DFT results

Within r2SCAN meta-GGA, Cu2PO4 (space group I-42m) (metal: Li, role: cathode) is found to have an average voltage vs. Li down to 1.5 V of 3.30 V, a Li storage capacity down to 1.5 V of 362 mAh/g, a volume change on Li uptake down to 1.5 V of 21 % and a fraction of the capacity that full reduction of Cu could account for of 100 %.